Simulation summary

Compound  Space group  System  Theory  Remark  ²⁹Si a$_{iso}$ [MHz]  Anisotropic ²⁹Si hyperfine constant b (A∥ = a + 2b) [MHz]
4H-SiC  -  Si$_{\mathrm{C}}$–C$_{\mathrm{Si}}$ center, 4H polytype, charge +1, spin 1/2, on the hexagonal site of C and the quasi-cubic site of Si, about Cs symmetry, nucleus: Si with 4 C at 1.88 to 1.90 Å, 4.84 Å from the atom with the most spin, mean of 2 alike  r2SCAN on HSE06 geometries  rough, as it's sensitive to the k-mesh; the isotropic part lacks core polarization  4.53  -4.11
Si  -  Li$_{\mathrm{i}}$–V$_{\mathrm{Si}}$ center, charge +1, spin 1, about C3v symmetry, nucleus: Si with 3 Si at 2.32 to 2.35 Å and 1 Li at 2.48 Å, with the most spin, mean of 3 alike  PBEsol on HSE06 geometries  the isotropic part lacks core polarization  -34.0  -16.1
Si$_2$N$_2$O  Cmc2$_1$  Bi$_{\mathrm{Si}}$ center, charge 0, spin 1/2, about C1 symmetry, nucleus: Si with 1 O at 1.61 Å and 3 N at 1.68 to 1.75 Å, 4.83 Å from the atom with the most spin  PBEsol on HSE06 geometries  the isotropic part lacks core polarization  4.30  -1.29
alpha-quartz SiO$_2$  P3$_2$21  V$_{\mathrm{Si}}$–S$_{\mathrm{O}}$ center, charge -1, spin 1/2, about C1 symmetry, nucleus: Si with 4 O at 1.58 to 1.65 Å, 3.23 Å from the atom with the most spin  hybrid DFT (HSE06)  this charge is never the stable one; the isotropic part lacks core polarization  0.92  -2.79
β-Si$_3$N$_4$  -  Se$_{\mathrm{N}}$ center, charge -2, spin 1/2, on the N site with 3 Si at a mean 1.74 Å, about C1 symmetry, nucleus: Si with 4 N at 1.70 to 1.75 Å, 5.51 Å from the atom with the most spin  hybrid DFT (HSE06)  this charge is never the stable one; the isotropic part lacks core polarization  -15.4  -0.94
zinc-blende Si$_{0.5}$Ge$_{0.5}$  -  F$_{\mathrm{i}}$–B$_{\mathrm{Si}}$ center, an ordered alloy, charge -1, spin 1/2, about C3v symmetry, nucleus: Si with 4 Ge at 2.40 to 2.41 Å, 3.83 Å from the atom with the most spin, mean of 3 alike  r2SCAN on HSE06 geometries  this charge is never the stable one; probably depends on the cell's size; rough, as it's sensitive to the k-mesh; the isotropic part lacks core polarization  -10.2  0.15
GaP  -  Si$_{\mathrm{P}}$ center, charge 0, spin 1/2, about Cs symmetry, nucleus: Si with 4 Ga at 2.36 to 2.45 Å, part of the defect and with the most spin  PBEsol on HSE06 geometries  probably depends on the cell's size; sensitive to the k-mesh; the isotropic part lacks core polarization  -10.4  -17.0
HfO$_2$  Pca2$_1$  Si$_{\mathrm{Hf}}$–Sc$_{\mathrm{Hf}}$ center, charge 0, spin 1/2, about C1 symmetry, nucleus: Si with 6 O at 1.77 to 1.87 Å, part of the defect, 1.77 Å from the atom with the most spin  PBEsol on HSE06 geometries  a lower, rearranged state exists; the electron may be partly the host's own; the isotropic part lacks core polarization  28.6  -0.52